First-principles data

amorphous SiO₂ with 4.1×10¹⁴ OH/cm², reaction Ru(tmm)(CO)3 → Ru(tmm)(CO)2* + CO (Ru(tmm)(CO)3 = tricarbonyl(trimethylenemethane)ruthenium) at a full inhibitor layer of phenol (bound by phenol + OH* → C6H5O* + H2O; 4.1 per nm²), less one molecule per cell,, 1.45 nm² supercell; r2SCAN+rVV10 (remark: not checked against measurements; a product has no bond to the surface, and might desorb; one patch of a glass that a learned potential made; the slab has a lower form); reaction energy from the separated reactants to the adsorbed products: 1.56 eV; overall reaction energy, separated reactants to separated products: 1.84 eV
bare Cu(111) slab, reaction [C5H4N]* + HfCp2Me2 → Me* + [C5H4N]Hf(C5H5)2Me* (HfCp2Me2 = bis(cyclopentadienyl)dimethylhafnium) at a full inhibitor layer of pyridine (bound by pyridine → C5H4N* + ½ H2; 4.7 per nm²), 1.48 nm² slab cell, gas phase at 10 Pa; transition-state theory on r2SCAN+rVV10 (remark: not checked against measurements; from a constrained structure, not a true saddle; the final products' energy is unknown; with estimated vibrations); common logarithm of the net per-site reaction rate in s⁻¹ at 150 °C, competition from other reactions ignored: -57.0; common logarithm of the net per-site reaction rate in s⁻¹ at 250 °C, competition from other reactions ignored: -46.5; common logarithm of the net per-site reaction rate in s⁻¹ at 350 °C, competition from other reactions ignored: -39.3
clean (100)-oriented TiN surface, reaction Ru(chd)(CO)3 → Ru(chd)(CO)2* + CO* (Ru(chd)(CO)3 = tricarbonyl(1,3-cyclohexadiene)ruthenium) at a full inhibitor layer of aniline (bound by aniline → C6H6N* + ½ H2; 4.5 per nm²), 1.78 nm² slab cell, gas phase at 10 Pa; transition-state theory on rev-vdW-DF2//r2SCAN+rVV10 (remark: not checked against measurements; from a constrained structure, not a true saddle; the final products' energy is unknown; with estimated vibrations); common logarithm of the net per-site reaction rate in s⁻¹ at 150 °C, competition from other reactions ignored: -55.3; common logarithm of the net per-site reaction rate in s⁻¹ at 250 °C, competition from other reactions ignored: -45.3; common logarithm of the net per-site reaction rate in s⁻¹ at 350 °C, competition from other reactions ignored: -38.4
bare Ru(0001), reaction [C12H28NSi]* + Ru(EtCp)2 → EtCp* + [C12H28NSi]Ru(EtCp)* (Ru(EtCp)2 = bis(ethylcyclopentadienyl)ruthenium) at a full inhibitor layer of (dimethylamino)dimethyl(octyl)silane (bound by SiMe2(nOct)(NMe2) → SiC12H28N* + ½ H2; 1.9 per nm²), less one molecule per cell,, 1.57 nm² cell, gas at 10 Pa; transition-state theory on r2SCAN+rVV10 (remark: not checked against measurements; a structure isn't fully relaxed; from a constrained structure, not a true saddle; the final products' energy is unknown; the reference layer relaxed to a lower form; with estimated vibrations); common logarithm of the net per-site reaction rate in s⁻¹ at 150 °C, competition from other reactions ignored: -35.9; common logarithm of the net per-site reaction rate in s⁻¹ at 250 °C, competition from other reactions ignored: -28.6; common logarithm of the net per-site reaction rate in s⁻¹ at 350 °C, competition from other reactions ignored: -24.2
amorphous HfO₂ with 6.7×10¹⁴ OH/cm², reaction O-H* + LaCp3 → O-La(C5H5)2* + CpH (LaCp3 = tris(cyclopentadienyl)lanthanum) at a full inhibitor layer of aniline (bound by aniline + OH* → C6H6N* + H2O; 4.2 per nm²), less one molecule per cell,, 1.19 nm² slab cell, gas phase at 10 Pa; transition-state theory on optB88-vdW//r2SCAN+rVV10 (remark: not checked against measurements; a surface atom is drawn up, over an unknown barrier; an unconfirmed saddle; one patch of a glass that a learned potential made; with estimated vibrations); common logarithm of the net per-site reaction rate in s⁻¹ at 150 °C, competition from other reactions ignored: -8.6; common logarithm of the net per-site reaction rate in s⁻¹ at 250 °C, competition from other reactions ignored: -7.2; common logarithm of the net per-site reaction rate in s⁻¹ at 350 °C, competition from other reactions ignored: -6.4
bare W(110), reaction Hf(MeCp)2Me2 → Hf(MeCp)Me2* + MeCp* (Hf(MeCp)2Me2 = dimethylbis(methylcyclopentadienyl)hafnium) at a full inhibitor layer of acetic acid (bound by AcOH → C2H3O2* + ½ H2; 7.4 per nm²), 1.48 nm² cell, gas at 10 Pa; transition-state theory on r2SCAN+rVV10 (remark: not checked against measurements; a surface atom is drawn up, over an unknown barrier; from a constrained structure, not a true saddle; the final products' energy is unknown; the inhibitors move aside, over an unknown barrier; with estimated vibrations); common logarithm of the net per-site reaction rate in s⁻¹ at 150 °C, competition from other reactions ignored: -111.5; common logarithm of the net per-site reaction rate in s⁻¹ at 250 °C, competition from other reactions ignored: -90.8; common logarithm of the net per-site reaction rate in s⁻¹ at 350 °C, competition from other reactions ignored: -76.8